First-principles data

Crystal & Space group & Case & Functional & Remark & Ionization potential [eV] \\
\hline
BiSbSeTe2 & R3m & sheet, 2 layers & PBE+D3 & doubtful & 4.85 \\
scandium indium nitride Sc$_2$InN$_3$ & Immm & (010) slab, 9.2 Å film & DFT-PBE & - & 4.08 \\
ZnSiN2 & P3m1 & (11-20) surface, 9.1 Å film & DFT-r2SCAN & - & 5.19 \\
In3GaP4 & Cm & (010) surface, 6.1 Å film & DFT-r2SCAN & - & 5.72 \\